The reaction Co(CO)3(NO) → Co(CO)2(NO)* + CO on methylated amorphous SiO2 (a model of SiOCH), with 2.8 Si-CH3 and 1.4 OH per nm² (1.45 nm² cell) was studied in r2SCAN+rVV10 (remark: not checked against measurements; one patch of a glass that a learned potential made; the slab may have a lower form), where its ΔEr for forming the adsorbed products from the non-interacting reactants equals 0.73 eV, its energy of the separated products relative to the separated reactants equals 1.11 eV and its byproduct desorption energy, E_des equals 0.38 eV. Within optB88-vdW//rev-vdW-DF2, conversion of surface-bound cyclo[CH₂CH₂CHCHCH₂CHCHCH] to cyclo[CCH₂CH₂CHCHCH₂CHCH] by O adatoms, with OH* as co-product, on Rh(211) (remark: not checked against measurements) is found to have a ΔE_rxn (species adsorbed separately) of -0.28 eV. the reaction CO2* → CO* + O* on Ru(0001) was studied in optB88-vdW//rev-vdW-DF2 (remark: not checked against measurements), where its ΔE_rxn (species adsorbed separately) equals -1.46 eV. Within RPBE//r2SCAN+rVV10, the reaction Cl* + H* → HCl(g) (recombinative desorption) at the two atoms of one dimer (Si-Cl and Si-H) on otherwise clean Si(001)-2×1 with one Ge atom in the nearest top site of the same kind that isn't bonded to the site (2.36 nm² supercell) (remark: not checked against measurements) is found to have a reaction energy to the separated products of 2.29 eV. Within rev-vdW-DF2 on r2SCAN+rVV10 geometries, the reaction Si-O + NH3 → Si-NH2 + H-O of one molecule with one Si-O bond in phosphorus-doped oxide (PSG) with 1 P per 8 Si (Si₃₂P₄O₇₄ cell) (minimum encountered when sampling such bonds) (remark: the same calculation in r2SCAN+rVV10 missed its lab check on reaction energies; the glass is a bond-switching model) is found to have a ΔrE relative to the infinitely separated molecule and glass, negative if exoergic of -0.30 eV. the reaction (EtCp)* → cyclo[C(CHCH3)CHCHCHCH]* + H* on Ni/Si-terminated NiSi(111) was studied in r2SCAN+rVV10//rev-vdW-DF2 (remark: not checked against measurements), where its ΔE_rxn (species adsorbed separately) equals 0.09 eV. The reaction SiMe3(NEt2) → C7H18NSi* + H* (by C-H scission; SiMe3(NEt2) = (diethylamino)trimethylsilane) on bare Cu(111) (0.88 nm² cell) was studied in r2SCAN+rVV10 (remark: not checked against measurements), where its ΔEr for forming the adsorbed products from the non-interacting reactants equals -0.32 eV. the reaction cyclo[CH2CH2CH2CH2CH2CH2]* → cyclo[CH2CH2CH2CH2CH2CH]* + H* on Ir(211) was studied in optB88-vdW//rev-vdW-DF2 (remark: not checked against measurements), where its ΔE_rxn (species adsorbed separately) equals -0.52 eV. Within r2SCAN+rVV10, the etch step *NH2 + *NH → *N + NH3(g) (NH3 forming from NH2 and a neighbouring NH; once the site has reacted with 3 HCl) on bare TiN(100) (1.16 nm² cell) (remark: not checked against measurements; the initial surface has a lower form; the initial surface may have a lower form) is found to have a reaction energy to the separated products of -0.22 eV. Within RPBE//rev-vdW-DF2, the decomposition of adsorbed Al(acac)Cl into adsorbed AlCl and adsorbed acetylacetonate on NiAl(110) with Al/Ni termination (acac: acetylacetonate) (remark: this method puts whole depositions too far uphill) is found to have a ΔE_rxn (species adsorbed separately) of 1.00 eV. Within rev-vdW-DF2, the splitting of surface-bound SiBr into adsorbed bromine and silicon atoms on Si-terminated tetragonal MoSi₂(112) (remark: not checked against measurements; the surface itself rearranges) is found to have a ΔE_rxn (species adsorbed separately) of -0.58 eV. OSiO* → SiO* + O* on Mo(110) was studied in optB88-vdW//rev-vdW-DF2 (remark: not checked against measurements), where its ΔE_rxn (species adsorbed separately) equals -0.51 eV.